{"compound": "Ruddlesden–Popper Sr₃Ti₂O₇", "space_group": "I4/mmm, tetragonal", "system": "bismuth dopant on a titanium site (Bi_{Ti}), 1 out of 8", "method": "hybrid DFT (HSE06)", "remark": "doubtful: it includes the strain energy of another functional's geometry", "substitution energy [eV]": 9.58}
{"compound": "B₆P₅As", "space_group": "Cm, monoclinic", "system": "neutral phosphorus monovacancy (V_{P}) (site 4 of 5), 24-atom host supercell", "method": "evGW@r2SCAN", "remark": "doubtful: the cell, or its vacuum, may be too small for this result", "calculated widest gap near the Fermi level [eV]": 1.547, "calculated gap between filled and empty levels [eV]": 1.547}
{"compound": "Ta4CN", "space_group": "C2/m", "system": "neutral Ta vacancy (next to 1 C and 2 N), 36-atom cell", "method": "hybrid DFT (HSE06)", "density of states within about 0.4 eV of the Fermi level [states/eV per atom]": 0.246}
{"compound": "Ta₂Si (ditantalum silicide)", "space_group": "I4/mcm, tetragonal", "system": "titanium dopant on a silicon site (Ti_{Si}), 1 out of 8", "method": "DFT (r2SCAN)", "density of states within about 0.4 eV of the Fermi level [states/eV per atom]": 0.673}
{"compound": "Mo₂SSeTe₂", "space_group": "P1, triclinic", "system": "phosphorus dopant on a selenium site (P_{Se}), 1 out of 6", "method": "r2SCANh", "calculated widest gap near the Fermi level [eV]": 0.796, "calculated gap between filled and empty levels [eV]": 0.000}
{"compound": "Ca₄Au₅In", "space_group": "P4/mmm, tetragonal", "system": "(110)-oriented surface, 7.6 Å thick film", "method": "r2SCAN+SOC", "remark": "doubtful: it includes the strain energy of another functional's geometry", "surface energy [J/m²]": 0.65}
{"compound": "Ba₂SrCaSe₄", "space_group": "P2/m, monoclinic", "system": "arsenic dopant on a selenium site (As_{Se}) (next to 3 Ba, 2 Ca and 1 Sr), 1 out of 24", "method": "r2SCANh", "remark": "doubtful: differences from other cells or methods may come from unequal k-meshes, smearings or other settings", "largest spin moment on one atom [μB]": 0.340}
{"compound": "VIrCoGa", "space_group": "F-43m, cubic", "system": "platinum dopant on a cobalt site (Pt_{Co}), 1 out of 8", "method": "DFT-PBEsol", "density of states within about 0.4 eV of the Fermi level [states/eV per atom]": 0.725, "spin polarisation near the Fermi level [%]": 46.54, "net spin moment of the cell [μB]": 16.95, "largest spin moment on one atom [μB]": 1.432}